Simulation summary

At the DFT (r2SCAN) level, the (01$\bar{1}$) surface plane of Ca$_4$OsN$_4$ (P$\bar{1}$, #2) shows an E$_{vac}$ − E$_F$ of 2.93 eV.
According to DFT (r2SCAN), the (11$\bar{2}$1) surface plane of CaCu5-type SrCu$_5$ has an E$_{vac}$ − E$_F$ of 3.30 eV.
At the r²SCAN+rVV10 level, the (0001) surface plane of Ga$_2$Se$_3$ (R$\bar{3}$m, #166) shows an E$_{vac}$ − E$_F$ of 6.10 eV.
According to DFT (r2SCAN), the (100) surface of FeAsSe (P21/c) (no spin) has an E$_{vac}$ − E$_F$ of 4.99 eV.